## freestanding HfO2 membrane with (001) faces and 2 cation layers, derived from the polar oIII polymorph (Pca2_1), polarized along c, with OH⁻ and H⁺ bound to the positive and negative surfaces respectively, each at a coverage of 1 per 26 Å²
LDA on r²SCAN+rVV10 geometries results
remark: not checked against measurements; sensitive to the arrangement of H
vacuum-level shift on going from the negatively to the positively polarised face: 0.36 eV

## freestanding Hf0.5Zr0.5O2 membrane with (011) faces and 7 cation layers, derived from the polar oIII polymorph (Pca2_1), polarization along the c axis, alternating Hf/Zr layers, bare surfaces
LDA on r²SCAN+rVV10 geometries results
remark: not checked against measurements; it may have no barrier to the lower form; only metastable
vacuum-level shift on going from the negatively to the positively polarised face: -1.66 eV

## freestanding ZrO2 membrane with (101) faces and 8 cation layers, derived from the polar oIII polymorph (Pca2_1), polarization along c, 1 Cl⁻ adsorbed on the positive surface and 1 H⁺ on the negative surface per 37 Å² cell
r²SCAN on r²SCAN+rVV10 geometries results
remark: not checked against measurements; sensitive to the arrangement of H
vacuum-level shift on going from the negatively to the positively polarised face: 1.15 eV